{"compound": "gas-phase dissociative ionization e⁻ + SiMe3(OtBu) → SiMe3⁺ + OtBu + 2 e⁻", "method": "CCSD(T)//ωB97X-D3(BJ)", "remark": "not checked against measurements", "thermochemical threshold E_th(0 K) [eV]": 11.41}